formula & symmetry & system & functional & result \\
\hline
Nd4O14TiZr3 & R-3m & - & r2SCAN & formation energy -3.70 eV per atom \\
P8Sr5 & C2/m & (131) surface plane & r2SCAN & surface energy 0.56 J/m² \\
AsCuTl & P4/nmm & - & r²SCAN+rVV10 & bulk modulus 41 GPa \\
Na3O6Sr2Ta & Fddd & neutral O vacancy, oxygen-rich environment & r2SCAN & formation energy 6.54 eV \\